Computed values

Within MACE-MPA-0 (machine-learned potential), Pb$_2$AlBiO$_6$ (P4/mmm, no. 123) is found to have a formation energy from the elements of -1.52 eV per atom.
In experiments on ZnS (zincblende, F-43m), the formation enthalpy is -206 kJ/mol (298.15 K). 4H-ZnS (P6$_3$mc, no. 186) was studied in SevenNet-l3i5 (machine-learned potential), where its formation energy from the elements equals -0.81 eV per atom.
TiMoSe$_2$Te$_2$ (P3m1, no. 156) was studied in LDA, where its formation energy from the elements equals -0.65 eV per atom.
ordered Sn$_{0.25}$Ge$_{0.625}$Si$_{0.125}$ (P3m1, no. 156) was studied in r2SCAN, where its formation energy from the elements equals 0.10 eV per atom.
CaZnAsI (P3m1, no. 156) was studied in PBE+D3(BJ), where its formation energy from the elements equals -0.74 eV per atom.
ordered Bi$_2$Se$_{1.5}$Te$_{1.5}$ (C2/m, no. 12) was studied in LDA, where its formation energy from the elements equals -0.24 eV per atom.
TlInSe$_3$ (R3m, no. 160) was studied in LDA, where its formation energy from the elements equals -0.31 eV per atom.
Within PBEsol, HfTiNbN3 (I4mm) (remark: doubtful: it includes the strain energy of another functional's geometry) is found to have a formation energy from the elements of -1.65 eV per atom.
In the lab, AlN (P63mc) shows a formation enthalpy of -76.47 kcal/mol (single crystal, 298.15 K, direct nitridation calorimetry). wurtzite AlN (P6$_3$mc, no. 186) was studied in PET-OMat-S+D3(BJ) (machine-learned potential), where its formation energy from the elements equals -1.56 eV per atom.
Within PET-MAD-S 1.6 (machine-learned potential), YGaAl$_4$N$_6$ (Cm, no. 8) is found to have a formation energy from the elements of -1.40 eV per atom.
Zn$_2$PbBi (Pm, no. 6) was studied in PBEsol, where its formation energy from the elements equals 0.16 eV per atom.
Within vdW-DF-cx, Sn$_2$Si$_4$C$_5$Ge (Pm, no. 6) (remark: doubtful: it includes the strain energy of another functional's geometry) is found to have a formation energy from the elements of 0.24 eV per atom.
Si$_2$GeO$_6$ (C2, no. 5) was studied in PBEsol, where its formation energy from the elements equals -2.48 eV per atom.
Within PBEsol, SrSc$_2$SnO$_6$ (R32, no. 155) is found to have a formation energy from the elements of -2.77 eV per atom.
Within PBEsol, Hf$_3$Mo$_2$N$_5$ (R-3m, no. 166) is found to have a formation energy from the elements of -1.32 eV per atom.
B$_2$Al$_4$AsPSb$_4$ (P3m1, no. 156) was studied in PET-OMAD-S+D3(BJ) (machine-learned potential), where its formation energy from the elements equals 0.09 eV per atom.
ordered NbGa$_{0.75}$Al$_{0.25}$ (Pmmm, no. 47) was studied in rev-vdW-DF2 (remark: doubtful: it includes the strain energy of another functional's geometry), where its formation energy from the elements equals -0.24 eV per atom.
IrWO$_5$ (Amm2, no. 38) was studied in PBE+rVV10L (remark: doubtful: it includes the strain energy of another functional's geometry), where its formation energy from the elements equals -1.40 eV per atom.
K$_6$CdCl$_8$ (Fm-3m, no. 225) was studied in PET-MAD-S 1.6 (machine-learned potential), where its formation energy from the elements equals -2.10 eV per atom.
Sn$_2$ZrTiO$_6$ (Amm2, no. 38) was studied in MACE-MPA-0 (machine-learned potential), where its formation energy from the elements equals -2.48 eV per atom.
Within PBEsol, Ge$_5$C$_3$ (Pmm2, no. 25) is found to have a formation energy from the elements of 0.50 eV per atom.
Within rev-vdW-DF2, InSc$_5$N$_6$ (Cm, no. 8) (remark: doubtful: it includes the strain energy of another functional's geometry) is found to have a formation energy from the elements of -1.63 eV per atom.
Within MACE-MPA-0 (machine-learned potential), Pb$_2$ZrTaO$_6$ (Fm-3m, no. 225) is found to have a formation energy from the elements of -2.40 eV per atom.
Within PBE, ScGa$_2$AlO$_6$ (Cm, no. 8) is found to have a formation energy from the elements of -2.48 eV per atom.
Ta2NbN3 (P-3m1) was studied in r2SCAN (remark: doubtful: it includes the strain energy of another functional's geometry), where its formation energy from the elements equals -1.11 eV per atom.
HfZrO4 (Cmmm) was studied in r2SCAN, where its formation energy from the elements equals -3.72 eV per atom.
Within PET-OMAD-S (machine-learned potential), Mg4SSeTe2 (Cm) is found to have a formation energy from the elements of -1.04 eV per atom.
Within PBE, TiGe$_3$O$_8$ (Pmmm, no. 47) is found to have a formation energy from the elements of -1.97 eV per atom.
Within PBE, Y2GaN3 (I4/mmm) (remark: doubtful: it includes the strain energy of another functional's geometry) is found to have a formation energy from the elements of -1.01 eV per atom.
BiVS$_4$ (P-6m2, no. 187) was studied in PBEsol (remark: doubtful: it includes the strain energy of another functional's geometry), where its formation energy from the elements equals -0.28 eV per atom.
Within PBE+D3(BJ), Al$_3$PAs$_2$ (P3m1, no. 156) (remark: doubtful: it includes the strain energy of another functional's geometry) is found to have a formation energy from the elements of -0.47 eV per atom.
Cu$_3$S$_2$Se (P3m1, no. 156) was studied in PBE, where its formation energy from the elements equals -0.17 eV per atom.